Computed values

crystal & case & functional & remark & result \\
\hline
one added water molecule (whole or as two hydroxyls) in amorphous InGaZnO4 of low density (5.24 g/cm³) & charge 0, as two hydroxyls, with O bonded to Zn at 2.04 Å, In at 2.21 Å, Zn at 2.27 Å, and O bonded to Zn at 1.98 Å, In at 2.15 Å & DFT (r2SCAN) & a learned potential made the glass & highest defect-mode frequency in the harmonic, fixed-host approximation 3764 1/cm; average net Bader charge on that O -1.26 e \\
substitutional fluorine impurity (F_O) in an amorphous oxide of In and Ga in the atomic ratio 2:1 & charge +1, as a fluoride ion, with F bonded to Ga at 1.92 Å, In at 2.24 Å & DFT (r2SCAN) & a learned potential made the glass & highest defect-mode frequency in the harmonic, fixed-host approximation 410 1/cm; AIM charge q(F) of that atom -0.79 e \\
substitutional fluorine impurity (F_O) in an amorphous oxide of In and Zn in the atomic ratio 1:2 & charge -1, as a fluoride ion, with two electrons trapped near it, with F bonded to Zn at 2.16 Å, In at 2.22 Å, In at 2.40 Å & DFT (r2SCAN) & a learned potential made the glass; in a larger cell the conduction band may take its electrons & highest defect-mode frequency in the harmonic, fixed-host approximation 335 1/cm; AIM charge q(F) of that atom -0.82 e \\
one added water molecule (whole or as two hydroxyls) in amorphous In-Zn oxide (In:Zn = 1:1) & charge 0, as two hydroxyls, with O bonded to Zn at 1.98 Å, Zn at 2.08 Å, In at 2.32 Å, and O bonded to Zn at 2.03 Å, Zn at 2.03 Å, In at 2.24 Å & DFT (r2SCAN) & a learned potential made the glass & highest defect-mode frequency in the harmonic, fixed-host approximation 3577 1/cm; average net Bader charge on that O -1.27 e \\